Calculated properties

LiAgCuS2 [C2/m], on the lattice of LiAgCuSe2 / PBEsol / avg. NN distance r_NN: 2.537 Å / mean distance between the sulfur site and the 6 closest atoms: 2.566 Å
trigonal HfO₂ [P3̄m1, #164], applied [112̄0]–[0001] shear of +3.6% / PBE+D3(BJ) / avg. NN distance r_NN: 2.098 Å / minimum distance from Hf to its nearest neighbors: 2.098 Å / longest Hf bond length in the first coordination shell: 2.099 Å
GaS [P63mc], +1.12% shear strain between [1-100] and [11-20] / PBE+D3(BJ) / avg. NN distance r_NN: 2.338 Å / minimum distance from S to its nearest neighbors: 2.338 Å / longest S bond length in the first coordination shell: 2.345 Å
Hf2S [P63/mmc], +1% biaxial strain in the (11-20) plane, other dimensions held / PBE / avg. NN distance r_NN: 2.653 Å / minimum distance from Hf to its nearest neighbors: 2.653 Å / longest Hf bond length in the first coordination shell: 2.657 Å
tetragonal Al₂Cu₃Ni₃ [P4̄m2, #115], -1.5% (110) biaxial strain, out-of-plane dimension fixed / PBEsol / avg. NN distance r_NN: 2.455 Å / minimum distance from Ni to its nearest neighbors: 2.440 Å / longest Ni bond length in the first coordination shell: 2.583 Å
tetragonal PbSn₂Si [P4̄m2, #115], constrained to the Sn₂GeSi lattice / PBEsol / avg. NN distance r_NN: 2.573 Å / mean distance between the lead site and the 4 closest atoms: 2.725 Å
SnZrN₂Cl₂, sheet, biaxial strain ε_∥ = -1% / PBEsol / avg. NN distance r_NN: 2.291 Å / vertical distance between the top and bottom atoms: 6.479 Å / minimum distance from N to its nearest neighbors: 2.072 Å / longest N bond length in the first coordination shell: 2.333 Å
tetragonal Ni₃Mn [P4/mmm, #123], uniaxial ε_[001] = +1.6%, ε_⊥ = 0 / PBE / avg. NN distance r_NN: 2.513 Å / minimum distance from Ni to its nearest neighbors: 2.513 Å / longest Ni bond length in the first coordination shell: 2.540 Å